Computed values

Q: What does r2SCAN+rVV10 give for P-3m1 MgCl2(0001) on Fm-3m PbS(111)?
A: The interface separation energy is 0.129 J m-2, the shortest interatomic distance across the interface is 3.45 angstrom and the interface dipole potential is -0.150 eV.

Q: What does r2SCAN+rVV10 give for a film of cubic Xe(111) on hexagonal CdSe(0001)A?
A: The interface separation energy is 0.200 J m-2, the shortest interatomic distance across the interface is 4.17 angstrom and the interface dipole potential is -0.204 eV.

Q: What does r2SCAN+rVV10 give for Fm-3m BaO(100) on Fd-3m Si(110), fit 3?
A: The interface separation energy is 0.988 J m-2, the shortest interatomic distance across the interface is 1.63 angstrom and the interface dipole potential is -3.09 eV.

Q: What does r2SCAN+rVV10 give for Pnma SrHfO3(010) on P4mm BaTiO3(100)?
A: The interface separation energy is 3.10 J m-2, the shortest interatomic distance across the interface is 1.92 angstrom and the interface dipole potential is -2.83 eV.

Q: What does r2SCAN+rVV10 give for a film of orthorhombic SrZnO2(001) on rhombohedral RbTmS2(0001)?
A: The interface separation energy is 0.293 J m-2, the shortest interatomic distance across the interface is 2.95 angstrom and the interface dipole potential is 1.04 eV.

Task: estimate the r2SCAN+rVV10 result for a film of TiO2(100) [P4_2/mnm] on hexagonal Si3N4(11-20), fit 3.
Answer: interface separation energy 2.26 J m-2, shortest interatomic distance across the interface 1.63 angstrom and interface dipole potential -2.11 eV

Task: estimate the r2SCAN+rVV10 result for F-43m BN(110) on Fd-3m C(110).
Answer: interface separation energy 7.77 J m-2 and shortest interatomic distance across the interface 1.52 angstrom

Task: estimate the r2SCAN+rVV10 result for Ce(001) on K-ended KMgF3(001) (cubic perovskite structure) (remark: this method failed a lab check: a work of adhesion's change between two substrates).
Answer: work of interfacial separation per unit area 0.220 J m-2, work of adhesion Wad (at most 2γ_metal) 0.223 J m-2 and equilibrium contact angle 148 degrees